Simulation summary

CrWMoO6 [P-31c, no. 163] | r²SCAN+U | magnetization: 0.70 T
Hg2Co3O8 [P-1] | r²SCAN+U | magnetization: 0.080 T
Nb3Co8Al [R3m] | DFT (r2SCAN) | magnetization: 0.99 T | spin polarisation P(EF): -40 %
Y3Zn3Ga [Imm2] | DFT (r2SCAN) | magnetization: 0.079 T | spin polarisation P(EF): 12 %
EuOs4Sb12 [Im-3, no. 204] | r²SCAN+rVV10 | magnetization: 0.17 T | spin polarisation P(EF): 37 %; vs measured: saturation moment per atom 0.353 μB (filled skutterudite, single crystal, printed per Eu)
SrFe4Al8 [I4/mmm, no. 139] | DFT (r2SCAN) | magnetization: 0.48 T | spin polarisation P(EF): -45 %
HfCo5 [P6/mmm, no. 191] | DFT (r2SCAN) | magnetization: 1.14 T | spin polarisation P(EF): -61 %
Li3Ag2Cl6 [C2/m, no. 12] | DFT (r2SCAN) | magnetization: 0.053 T | spin polarisation P(EF): -99 %
Cs3LiSc2Cl9 [P-3m1, no. 164] | r²SCAN+rVV10 | magnetization: 0.029 T | spin polarisation P(EF): 100 %
Ce6ZnSi2S14 [P3, no. 143] | DFT (r2SCAN) | magnetization: 0.13 T
vanadium dioxide [Pnma, no. 62] | r²SCAN+U | magnetization: 0.35 T
C26H20Eu2N4O18 [P-1] | r²SCAN+rVV10 | magnetization: 0.20 T
Zr6FeZn2 [P-62m, no. 189] | DFT (r2SCAN) | magnetization: 0.022 T | spin polarisation P(EF): -25 %
TiHg2Cd [P4/mmm, no. 123] | DFT (r2SCAN) | magnetization: 0.22 T | spin polarisation P(EF): -15 %
LaUBe26 [F432, no. 209] | DFT (r2SCAN) | magnetization: 0.11 T | spin polarisation P(EF): 1 %
V2MoO6 [P4_2/mnm, no. 136] | r²SCAN+U | magnetization: 0.50 T | spin polarisation P(EF): 100 %
RbZn2NpBr8 [R-3, no. 148] | r²SCAN+rVV10 | magnetization: 0.12 T
sodium superoxide [Pbca, no. 61] | DFT (r2SCAN) | magnetization: 0.31 T
Co4Ni15Ir [P4/mmm, no. 123] | DFT (r2SCAN) | magnetization: 1.06 T | spin polarisation P(EF): -75 %
BaMnP2S8 [P-3, no. 147] | DFT (r2SCAN) | magnetization: 0.13 T
LaScGa [P4/nmm, no. 129] | DFT (r2SCAN) | magnetization: 0.14 T | spin polarisation P(EF): 65 %
Y6NiIn2 [P-62m, no. 189] | DFT (r2SCAN) | magnetization: 0.15 T | spin polarisation P(EF): 63 %
Fe3Ni12Ru [P4/mmm, no. 123] | DFT (r2SCAN) | magnetization: 1.34 T | spin polarisation P(EF): -54 %
RbNpVO6 [C2, no. 5] | DFT (r2SCAN) | magnetization: 0.069 T
Eu2IrH6 [Fm-3m] | DFT (r2SCAN) | magnetization: 1.56 T | spin polarisation P(EF): 14 %
Ti3TaSn2 [Cmmm, no. 65] | DFT (r2SCAN) | magnetization: 0.087 T | spin polarisation P(EF): 28 %
Nb2CrB2 [P4/mbm, no. 127] | DFT (r2SCAN) | magnetization: 0.033 T | spin polarisation P(EF): -35 %
Ba2YMnTe5 [Cmc2_1, no. 36] | r²SCAN+rVV10 | magnetization: 0.15 T | spin polarisation P(EF): 99 %
ZrNi3Si2 [P6/mmm, no. 191] | DFT (r2SCAN) | magnetization: 0.25 T | spin polarisation P(EF): 5 %
Mn2Rh3Sn [Cmmm] | DFT (r2SCAN) | magnetization: 1.22 T | spin polarisation P(EF): 16 %
KCu2Cl4 [Fddd, no. 70] | r²SCAN+U+rVV10 | magnetization: 0.070 T | spin polarisation P(EF): -100 %
NiRhPd14 [Amm2, no. 38] | DFT (r2SCAN) | magnetization: 0.40 T | spin polarisation P(EF): -70 %